* a-Ga-Zn-O (cation ratio Ga:Zn = 1:1), O atom (bonded to 1 Ga and 2 Zn; 3.72 Å from the defect) at an O vacancy holding one H (charge -1; as H on metal; the missing O was bonded to 1 Ga and 3 Zn; nearest metals Zn at 1.7 Å, Ga at 1.7 Å, Zn at 1.8 Å, Zn at 2.1 Å and Zn at 3.7 Å): r2SCAN meta-GGA (remark: not checked against measurements; a learned potential made the glass; it may ionize in a larger cell; metals trap two of the electrons; without the cell's charged background, about 0.2 eV higher per unit of positive charge; with the core hole its sign may differ) O 1s BE shift (initial state only) vs. mean O BE of the defect-free film -0.21 eV, initial-state contribution to the O 1s binding energy shift, referenced to the same atom with no defect present -0.11 eV
* a-In–Ga–Zn–O with cation ratio In:Ga:Zn = 5:1:6, O atom (bonded to 4 In; 3.16 Å from the defect) at an O vacancy with one H 2.7 Å away (charge -1; as H on metal; the missing O was bonded to 1 In, 1 Ga and 1 Zn; the metals nearest to the vacant site are Ga at 1.6 Å, Zn at 1.7 Å, In at 2.3 Å, Zn at 3.2 Å and Zn at 3.7 Å): r2SCAN meta-GGA (remark: not checked against measurements; a learned potential made the glass; it may ionize in a larger cell; metals trap two of the electrons, and in HSE06 such forms are almost never as stable as charge +1; without the cell's charged background, about 0.2 eV higher per unit of positive charge; with the core hole its sign may differ) O 1s BE shift (initial state only) vs. mean O BE of the defect-free film -0.09 eV, initial-state contribution to the O 1s binding energy shift, referenced to the same atom with no defect present 0.09 eV
* a-In-Ga-O (cation ratio In:Ga = 1:1), O atom (bonded to 1 In and 2 Ga; 3.19 Å from the defect) at interstitial H (charge -1; as H on metal; nearest metals Ga at 1.7 Å, In at 1.8 Å, Ga at 2.7 Å, In at 3.1 Å and Ga at 3.3 Å): r2SCAN meta-GGA (remark: not checked against measurements; a learned potential made the glass; usually not the lowest form at this charge; includes a lasting rearrangement of the glass; without the cell's charged background, about 0.2 eV higher per unit of positive charge; with the core hole its sign may differ) O 1s BE shift (initial state only) vs. mean O BE of the defect-free film 0.17 eV, initial-state contribution to the O 1s binding energy shift, referenced to the same atom with no defect present 0.36 eV
* a-In-Ga-O (cation ratio In:Ga = 3:1), O atom (bonded to 4 In; 3.24 Å from the defect) at an O vacancy holding one H (charge -1; as H on metal; the missing O was bonded to 3 In and 1 Ga; nearest metals Ga at 1.7 Å, In at 1.9 Å, In at 2.4 Å, In at 2.5 Å and In at 3.6 Å): r2SCAN meta-GGA (remark: not checked against measurements; a learned potential made the glass; it may ionize in a larger cell; metals trap two of the electrons, and in HSE06 such forms are almost never as stable as charge +1; without the cell's charged background, about 0.2 eV higher per unit of positive charge; with the core hole its sign may differ) O 1s BE shift (initial state only) vs. mean O BE of the defect-free film -0.10 eV, initial-state contribution to the O 1s binding energy shift, referenced to the same atom with no defect present -0.07 eV
* a-In–Ga–Zn–O with cation ratio In:Ga:Zn = 3:2:1, O atom (bonded to 1 Ga and 2 Zn; 3.10 Å from the defect) at an O vacancy holding one H (charge -1; as H on metal; the missing O was bonded to 1 In, 1 Ga and 1 Zn; nearest metals In at 1.9 Å, Ga at 2.0 Å, Zn at 2.4 Å, In at 2.5 Å and Ga at 3.0 Å): r2SCAN meta-GGA (remark: not checked against measurements; a learned potential made the glass; it may ionize in a larger cell; metals trap two of the electrons, and in HSE06 such forms are almost never as stable as charge +1; includes a lasting rearrangement of the glass; without the cell's charged background, about 0.2 eV higher per unit of positive charge; with the core hole its sign may differ) O 1s BE shift (initial state only) vs. mean O BE of the defect-free film -0.22 eV, initial-state contribution to the O 1s binding energy shift, referenced to the same atom with no defect present 0.06 eV
* a-In–Ga–Zn–O with cation ratio In:Ga:Zn = 2:3:1, O atom (bonded to 1 In and 2 Ga; 2.72 Å from the defect) at an O vacancy with one H 2.0 Å away (charge -1; as H on metal; the missing O was bonded to 1 In and 2 Ga; the metals nearest to the vacant site are In at 1.5 Å, Ga at 2.0 Å, Ga at 2.6 Å, Zn at 3.3 Å and Ga at 3.4 Å): r2SCAN meta-GGA (remark: not checked against measurements; a learned potential made the glass; it may ionize in a larger cell; metals trap two of the electrons, and in HSE06 such forms are almost never as stable as charge +1; without the cell's charged background, about 0.2 eV higher per unit of positive charge; with the core hole its sign may differ) O 1s BE shift (initial state only) vs. mean O BE of the defect-free film 0.14 eV, initial-state contribution to the O 1s binding energy shift, referenced to the same atom with no defect present 0.00 eV
* amorphous In-Ga-Zn oxide (In:Ga:Zn = 4:1:1), O atom (bonded to 4 In; 3.19 Å from the defect) at interstitial H (charge -1; as H on metal; nearest metals In at 1.8 Å, In at 3.1 Å, In at 3.4 Å, In at 3.5 Å and In at 3.5 Å): r2SCAN meta-GGA (remark: not checked against measurements; a learned potential made the glass; usually not the lowest form at this charge; without the cell's charged background, about 0.2 eV higher per unit of positive charge; with the core hole its sign may differ) O 1s BE shift (initial state only) vs. mean O BE of the defect-free film 0.21 eV, initial-state contribution to the O 1s binding energy shift, referenced to the same atom with no defect present -0.01 eV
* a-Ga-Zn-O (cation ratio Ga:Zn = 5:1), O atom (neighbours Ga at 1.83 Å (which has 4 O), Ga at 1.92 Å (4 O), Zn at 1.98 Å (4 O); 2.48 Å from the defect) at an O vacancy holding one H (charge +1; as H on metal; the missing O was bonded to 3 Ga; nearest metals Ga at 1.8 Å, Ga at 2.3 Å, Ga at 3.1 Å, Zn at 3.1 Å and Ga at 3.5 Å): r2SCAN meta-GGA (remark: not checked against measurements; a learned potential made the glass; without the cell's charged background, about 0.2 eV higher per unit of positive charge; with the core hole its sign may differ) O 1s BE shift (initial state only) vs. mean O BE of the defect-free film 0.27 eV, initial-state contribution to the O 1s binding energy shift, referenced to the same atom with no defect present 0.59 eV
* a-In-Zn-O (cation ratio In:Zn = 2:1), O atom (of a hydroxyl; neighbours In at 2.13 Å (which has 5 O), Zn at 2.25 Å (4 O), In at 2.28 Å (6 O); H at 1.018 Å; 1.02 Å from the defect) at interstitial H (charge +1; as a hydroxyl; nearest metals In at 2.5 Å, In at 2.6 Å, Zn at 2.7 Å, In at 2.8 Å and Zn at 2.9 Å): r2SCAN meta-GGA (remark: not checked against measurements; a learned potential made the glass; without the cell's charged background, about 0.2 eV higher per unit of positive charge; with the core hole its sign may differ) O 1s BE shift (initial state only) vs. mean O BE of the defect-free film 0.87 eV, initial-state contribution to the O 1s binding energy shift, referenced to the same atom with no defect present 1.03 eV
* a-In-Ga-O (cation ratio In:Ga = 1:5), O atom (bonded to 1 In and 2 Ga; 2.96 Å from the defect) at an O vacancy holding one H (charge +1; as H on metal; the missing O was bonded to 3 Ga; nearest metals Ga at 1.9 Å, Ga at 2.1 Å, Ga at 2.4 Å, Ga at 3.4 Å and Ga at 3.6 Å): r2SCAN meta-GGA (remark: not checked against measurements; a learned potential made the glass; includes a lasting rearrangement of the glass; without the cell's charged background, about 0.2 eV higher per unit of positive charge; with the core hole its sign may differ) O 1s BE shift (initial state only) vs. mean O BE of the defect-free film -0.11 eV, initial-state contribution to the O 1s binding energy shift, referenced to the same atom with no defect present -0.12 eV
* a-In–Ga–Zn–O with cation ratio In:Ga:Zn = 1:3:6, O atom (bonded to 1 Ga and 3 Zn; 3.64 Å from the defect) at interstitial H (charge -1; as a hydroxyl; nearest metals Ga at 2.3 Å, Zn at 2.3 Å, Zn at 2.6 Å, Zn at 2.7 Å and Zn at 2.8 Å): r2SCAN meta-GGA (remark: not checked against measurements; a learned potential made the glass; metals trap two of the electrons, and in HSE06 such forms are almost never as stable as charge +1; without the cell's charged background, about 0.2 eV higher per unit of positive charge; with the core hole its sign may differ) O 1s BE shift (initial state only) vs. mean O BE of the defect-free film 0.24 eV, initial-state contribution to the O 1s binding energy shift, referenced to the same atom with no defect present -0.04 eV
* a-In–Ga–Zn–O with cation ratio In:Ga:Zn = 2:1:3, O atom (bonded to 1 In and 2 Zn; 3.70 Å from the defect) at an O vacancy (charge +2; the missing O was bonded to 1 In and 3 Zn; nearest metals Zn at 1.9 Å, Zn at 2.1 Å, In at 2.5 Å, Zn at 2.6 Å and Zn at 3.1 Å): r2SCAN meta-GGA (remark: not checked against measurements; a learned potential made the glass; without the cell's charged background, about 0.2 eV higher per unit of positive charge; with the core hole its sign may differ) O 1s BE shift (initial state only) vs. mean O BE of the defect-free film -0.23 eV, initial-state contribution to the O 1s binding energy shift, referenced to the same atom with no defect present -0.34 eV